* AlNaRbCsH₆ (space group F4̄3m, #216): r2SCANh (remark: doubtful: it includes the strain energy of another functional's geometry) ΔE_mix vs. Fm3̄m Rb₂NaAlH₆ and Fm3̄m Cs₂NaAlH₆ 4.554 meV atom⁻¹